Simulation summary

| Formula | Space group | System | Functional | Result | experiment |
|---|---|---|---|---|---|
| MoMnLuO$_4$ | Imma | - | r2SCAN+U | density 7.03 g/cm^3 | - |
| CuNiSi$_2$ | I-4m2 | - | DFT (r2SCAN) | density 5.89 g/cm^3; formation energy with respect to competing phases 25 meV atom⁻¹; energy of cohesion 4.73 eV/atom; density of states at the Fermi level 0.24 per eV per atom | - |
| Pd$_2$Ni | I4/mmm | - | DFT (r2SCAN) | density 11.03 g/cm^3; formation energy with respect to competing phases 4 meV atom⁻¹; energy of cohesion 4.30 eV/atom; density of states at the Fermi level 0.84 per eV per atom | - |
| VAgNO$_5$ | P2$_1$/m | - | r2SCAN+U+rVV10 | density 4.21 g/cm^3; formation energy with respect to competing phases 61 meV atom⁻¹ | - |
| AuRuTa$_2$ | P4/mmm | - | DFT (r2SCAN) | density 16.85 g/cm^3; formation energy with respect to competing phases 96 meV atom⁻¹; energy of cohesion 6.60 eV/atom; density of states at the Fermi level 0.59 per eV per atom | - |
| CaPt3P2F2 | C2/m | no spin | DFT (r2SCAN) | density 9.46 g/cm^3; energy of cohesion 5.28 eV/atom; density of states at the Fermi level 0.228 per eV per atom | - |
| Mn$_2$Ca$_3$Si$_4$O$_{14}$ | C2/c | - | r2SCAN+U | density 3.46 g/cm^3; formation energy with respect to competing phases 7 meV atom⁻¹ | - |
| Nb$_4$Si | R-3 | - | DFT-PBEsol | density 8.04 g/cm^3; density of states at the Fermi level 0.85 per eV per atom | Nb4Si (hexagonal): density 8.01 g/cm³ (theoretical density) |
| Al$_4$Si$_{13}$ | R3m | non-spin-polarized | DFT (r2SCAN) | density 2.25 g/cm^3; energy of cohesion 4.24 eV/atom; density of states at the Fermi level 0.168 per eV per atom | - |
| ZrScAg$_3$Te$_5$ | P-1 | - | r2SCAN+rVV10 | density 6.83 g/cm^3; formation energy with respect to competing phases 20 meV atom⁻¹; energy of cohesion 3.92 eV/atom; density of states at the Fermi level 0.02 per eV per atom | - |
| MoF4 | R-3 | - | r2SCAN+U+rVV10 | density 3.59 g/cm^3; formation energy with respect to competing phases 58 meV atom⁻¹ | - |
| ThZr5Ni2 | Cm | - | DFT (r2SCAN) | density 7.99 g/cm^3; formation energy with respect to competing phases 47 meV atom⁻¹; energy of cohesion 5.64 eV/atom; density of states at the Fermi level 0.93 per eV per atom | - |
| Th$_3$Sm$_3$La$_2$O$_{12}$ | R3m | - | r2SCAN0 | density 8.20 g/cm^3; formation energy with respect to competing phases 49 meV atom⁻¹ | - |
| Ni2ZnAs2 | R-3m | - | r2SCAN+rVV10 | density 7.07 g/cm^3; energy of cohesion 3.75 eV/atom; density of states at the Fermi level 0.434 per eV per atom | - |
| Ga$_5$Cu$_3$Ba | P2$_1$/m | - | DFT (r2SCAN) | density 7.07 g/cm^3; formation energy with respect to competing phases 24 meV atom⁻¹; energy of cohesion 3.41 eV/atom; density of states at the Fermi level 0.25 per eV per atom | - |
| Pt$_5$NiSr$_3$ | Imma | - | DFT (r2SCAN) | density 12.37 g/cm^3; formation energy with respect to competing phases 28 meV atom⁻¹; energy of cohesion 5.07 eV/atom; density of states at the Fermi level 0.70 per eV per atom | - |